Task: estimate the r²SCAN+U result for GaFe₃La₂Ba₄O₁₂F₂ [P4mm].
Answer: volume 14.1 Å³/atom

Task: estimate the r²SCAN+rVV10 result for CuNaK₄O₃ [Immm].
Answer: shear modulus 14 GPa and Young's modulus 38 GPa

Q: What does r²SCAN give for the neutral V_Ti defect in AlRu₆Ti₃Si₂ [Immm] (Ti-rich)?
A: The defect formation energy is 5.00 eV.

Task: estimate the r²SCAN result for BiNb₂Ta₂Se [Pmma].
Answer: density 10.69 g/cm³, energy above competing phases -2 meV/atom, cohesive energy 5.93 eV/atom and states at Fermi level 0.41 per eV per atom

Q: What does r²SCAN give for the (210) surface of CaHf2ZrN4 [P21/m]?
A: The work function is 1.79 eV.

Q: What does r²SCAN give for Sr₄As₂S [I4̄2d]?
A: The density is 4.31 g/cm³, the energy above competing phases is 6 meV/atom and the cohesive energy is 3.93 eV/atom.

Task: estimate the r²SCAN result for Li2Ti4N5 [P-3m1].
Answer: energy of formation -1.62 eV/atom

Task: estimate the GGA-PBEsol result for AlMgK₂Ge₂ [P4̄m2].
Answer: density 2.90 g/cm³, energy above competing phases 23 meV/atom and states at Fermi level 0.31 per eV per atom

Task: estimate the r²SCAN+rVV10 result for the In₃BiTe₄ (101) surface [I4/mmm].
Answer: surface energy 0.41 J/m2

Q: What does a learned potential, on a structure that the potential relaxed and DFT didn't give for GaPtCoTi [F4̄3m]?
A: The volume by a learned potential, on a structure that it relaxed and DFT didn't is 13.83 Å³ per atom, the formation energy by a learned potential, on a structure that it relaxed and DFT didn't is -0.659 eV per atom and the energy above rivals by a learned potential, on a structure that it relaxed and DFT didn't is 39 meV per atom.

Task: estimate the r²SCAN result for the ordered Cs₀.₅Rb₀.₅SnP (101̄) surface [P2₁/m].
Answer: surface energy 0.19 J/m2

Task: estimate the r²SCAN+rVV10 result for Sn₂Os₈Nb₃Sc₃ [Pm3̄m].
Answer: energy of formation -0.34 eV/atom

Q: What does r²SCAN+rVV10 give for the Cu₃LaS₃ (021) surface [Pnma]?
A: The surface energy is 0.85 J/m2.

Q: What does r²SCAN give for Ga₃Ni₂CoTi₃ [P6̄]?
A: The density is 7.20 g/cm³, the energy above competing phases is -8 meV/atom, the cohesive energy is 4.63 eV/atom and the states at Fermi level is 0.27 per eV per atom.

Task: estimate the G0W0@r²SCAN result for CdCa₂O₃ [C2/m] (start: r²SCAN).
Answer: least direct gap by G0W0 from r2SCAN 4.65 eV and excess of the least direct gap over the band gap by G0W0 from r2SCAN 0.30 eV

Q: What does r²SCAN give for YCeN₂ [R3̄m]?
A: The volume is 15.5 Å³/atom.